Compound, Space group, System, Method, Result
monoclinic GaYN2 (gallium yttrium nitride), "Cm, no. 8", -, DFT (PBE), formation energy -0.86 eV per atom
orthorhombic CaPbZr2O6 (calcium lead zirconium oxide), "Pmm2, no. 25", -, DFT (PBEsol), atomic volume 14.2 Å³/atom
cubic La2TiVO6 (lanthanum titanium vanadium oxide), "Fm-3m, no. 225", -, MACE-MPA-0 (machine-learned potential), Hill-averaged shear modulus G_H 76.87 GPa; Young's modulus E in the Hill approximation 202.8 GPa; elastic tensor component C11 324.7 GPa; elastic tensor component C12 117.5 GPa; elastic tensor component C44 62.84 GPa
perovskite barium stannate, -, starting from the R3m structure, DFT (PBEsol), formation energy -2.31 eV per atom
trigonal SnSi5C6, "P31m, no. 157", -, PET-OMat-S (machine-learned potential), atomic volume 11.3 Å³/atom
monoclinic ordered Hf0.25Ti0.75Si0.5Ge0.5, "Pm, no. 6", -2.4% uniaxial deformation along [100], DFT (PBE), longest Ti bond length in the first coordination shell 2.926 Å; average Poisson strain 0.604 %
monoclinic MgTiS3 (magnesium titanium sulfide), "Cm, no. 8", -, MACE-MPA-0 (machine-learned potential), lowest Γ-point phonon frequency excluding acoustic modes (imaginary reported as negative) -32.41 cm⁻¹
orthorhombic ordered HfSn0.5Si0.5O4, "Cmm2, no. 35", +1.5% biaxial (010) strain at constant perpendicular cell length, DFT (PBE), effective mass of electrons 0.41 m_0
trigonal In2AlPAs2, "P3m1, no. 156", -, DFT (PBEsol), effective mass of electrons 0.04 m_0
orthorhombic Nb2PtPdSi2 (niobium platinum palladium silicide), "Pmn2_1, no. 31", +3% biaxial (001) strain at constant perpendicular cell length, DFT (PBEsol), average nearest-neighbor distance ⟨d_NN⟩ 2.514 Å; minimum distance from Nb to its nearest neighbors 2.684 Å; longest Nb bond length in the first coordination shell 3.530 Å
CuSn2ZnO4, P4mm, at 0.5 GPa, r2SCAN+D3(BJ), density of states N(E) averaged over approximately E_F ± 0.2 eV 0.206 states/eV per atom
trigonal In2AlP3 (indium aluminum phosphide), "P3m1, no. 156", -, GW (G0W0 from LDA), computed electronic band gap 1.85 eV
hexagonal WSTe, "P-6m2, no. 187", -2.4% biaxial strain parallel to (0001), PET-MAD-S 1.6+D3(BJ) (machine-learned potential), lowest Γ-point phonon frequency excluding acoustic modes (imaginary reported as negative) 29.50 cm⁻¹
cubic ZnWO4 (zinc tungstate), "F-43m, no. 216", -, GW (G0W0 from PBE), computed min. direct gap 6.954 eV
hexagonal intermetallic GdNi2Ga2Al, "P6/mmm, no. 191", -, PBE+U, formation energy -0.58 eV per atom
monoclinic Ga5AlP5As, "Cm, no. 8", pressurized to 1.5 GPa, r2SCAN+rVV10, hole conductivity effective mass (directional harmonic mean) 0.255 m_0